formula	space group	system	method	remark	result
TS for cleavage of the Sn-O bond of the SnO2 cluster model Sn(OH)3-OSn(OH)3 by acid hydrolysis with aqueous H3O⁺	-	4 further explicit waters, etchant at 1 mol/L, hydrolysis; at this point: Sn-O breaks and 2 H transfers	B3LYP-D4/C-PCM	-	Sn-O distance (bond to the leaving group) 2.498 Å; magnitude of the imaginary frequency 649 cm-1
O diffusion along the Σ13 (320)[001] symmetric tilt grain boundary in fcc Cu	-	-	GGA-PBEsol	the same calculation in r2SCAN missed its lab check	activation energy including any defect formation (along [001]) 0.55 eV; activation energy including any defect formation (along [2-30]) 1.46 eV; activation energy in the easiest direction minus the bulk's -0.02 eV; activation energy in the easiest direction minus the bulk's, plus the segregation energy -1.18 eV
otherwise H-terminated Si(111)	-	band of the rock of SiH3 bonded to Si (mixed with the motion of the slab's own bonds; 4 modes per cell) at the reacting site after the step Si2H6(g) → SiH3* + SiH3* (at two neighbouring top atoms (bare Si and bare Si)), supercell cross-section 1.2 nm²	GGA-PBEsol	not checked against measurements; the product may have lower forms; rough, from few k-points	infrared intensity (per cell, summed over both in-plane directions) 18 km/mol
subsurface N interstitial at the Al-terminated Al3Ti(110) surface	-	1.4 N atoms/nm², lowest-energy site within 2.15 Å below the surface	rev-vdW-DF2	-	largest displacement of a host atom 0.17 Å; strain energy of the host lattice 0.17 eV
amorphous mixed oxide of indium, gallium and zinc in the atomic proportions 4:2:3	-	O vacancy holding two H (charge +2)	r²SCAN	not checked against measurements; a learned potential made the glass; with the core hole its sign may differ	scatter (1σ) of the initial-state O 1s binding-energy shift (among 6 sites, each averaged over the O other than a hydroxyl's within 4 Å of the defect, relative to the same atoms without it) 0.07 eV
Ta2C	P-3m1, #164	Sn diffusing by the vacancy mechanism, on the Ta sublattice, in a pair with one Ta vacancy	r²SCAN	this method missed its lab check	activation energy of diffusion at a fixed vacancy concentration 3.07 eV
Eu-doped polar orthorhombic Hf0.5Zr0.5O2 (Pca2₁) with Eu on 12.5% of cation sites and charge-compensating vacancies on 3.12% of O sites	-	zero stress, one Hf14Zr14Eu4O62 special quasirandom structure (SQS)	GGA-PBEsol	-	mean static permittivity (at fixed strain) 25.9; static permittivity along the long axis a (at fixed strain) 22.1; static permittivity along b (at fixed strain) 26.3; static permittivity along the polar axis c (at fixed strain) 29.2
beta-Ga2O3	-	Ca(Ga), charge +1, spin 1, on the Ga site with 6 O at a mean 2.00 Å, about C1 symmetry, nucleus: Ga with 4 O at 1.81 to 1.88 Å, 4.99 Å from the atom with the most spin	DD-PBE0 on HSE06 geometries	-	quadrupole coupling eQVzz/h of ⁶⁹Ga 34.2 MHz; net spin on the atom (in its Voronoi cell) -0.004 electrons
the aqueous cleavage of the Si-O bond of Si-OH at a corner of the cage Si4O6, whose other corners bear H (a cluster model of SiO2) by water (helped by H3PO4)	-	3 further explicit waters, etchant at 1 mol/L, associative path	ωB97M-V/SMD//B3LYP-D4	this method missed its lab check; in ωB97M-V/SMD it lies below a neighboring minimum, so is no barrier from that side	Gibbs energy of the third transition state relative to the separated reactants (2 H transfers, 25 °C) 51.4 kJ/mol
dissociation of adsorbed HCOOH into adsorbed CHOH and O on CH2CHCH2-precovered Mo(110) (2.7 CH2CHCH2 per nm²)	-	cell cross-section 1.12 nm^2	RPBE//rev-vdW-DF2	not checked against measurements; an adsorbed state may be short-lived	reaction energy (each species adsorbed separately) -1.24 eV
wurtzite GaN	P63mc	Cd on Ga's site next to Ge on Ga's site, charge +1, spin 1/2, about C1 symmetry, nucleus: Ga with 4 N at 1.92 to 1.97 Å, 1.94 Å from the atom with the most spin	PBEsol on HSE06 geometries	the isotropic part lacks core polarization	isotropic ⁶⁹Ga hyperfine coupling a -45.3 MHz; axial ⁶⁹Ga hyperfine coupling b (A∥ = a + 2b) 1.60 MHz
amorphous In-Zn oxide (In:Zn = 2:1)	-	In atom (bonded to 5 O; 2.54 Å from the defect) at an O vacancy (charge 0; the missing O was bonded to 3 In; nearest metals In at 1.9 Å, In at 2.0 Å, In at 2.5 Å, Zn at 3.0 Å and Zn at 3.1 Å)	r²SCAN	not checked against measurements; a learned potential made the glass; with the core hole its sign may differ	initial-state In 1s binding-energy shift (relative to its element's mean in the defect-free film) 0.31 eV; initial-state In 1s binding-energy shift (relative to the same atom without the defect) 0.15 eV
single adatom of Pd at a step of type A (square microfacet) on Ru(0001)	-	-	transition-state theory on RPBE with PBEsol's prefactor	the same calculation in r2SCAN+rVV10 missed its lab check on barriers	rate per path of hopping on the terrace (25 °C) 4.9e+09 s⁻¹; rate per path of hopping on the terrace (100 °C) 1.7e+10 s⁻¹; rate per path of hopping on the terrace (250 °C) 6.6e+10 s⁻¹
non-crystalline Ga-Zn oxide of metal composition Ga:Zn = 5:1	-	O atom (bonded to 3 Ga; 3.08 Å from the defect) at an O vacancy (charge 0; the missing O was bonded to 3 Ga; nearest metals Ga at 1.5 Å, Ga at 1.5 Å, Ga at 2.4 Å, Ga at 2.9 Å and Ga at 3.3 Å)	LAK on r2SCAN geometries	such values missed their lab check; a learned potential made the glass	quadrupole coupling C_Q of ¹⁷O 4.60 MHz
Mo3Al	Pm-3n, #223	freestanding [111]-oriented nanowire, 0.74 nm in diameter,, Al6Mo18 per period, 24 atoms in total	r²SCAN	magnetic here, unlike the bulk, perhaps spuriously	mean change in bond length on relaxing from the ideal cut -2.6 %; largest distance between nuclei across the wire 6.2 Å
a-BN with sp² hybridization	-	reaction B-N + HBr → B-Br + H-N of one molecule with one B-N bond, 2-bond average, typical sites	r2SCAN+rVV10	barely checked against measurements; the glass is a bond-switching model; probably about 0.2 eV too low, to judge by coupled cluster on molecules; many such bonds gave no path; the molecule may have easier ways to react	transition-state energy (relative to the free gas and the empty glass) 2.55 eV; activation barrier (from the molecule's lowest state beside the bond) 2.32 eV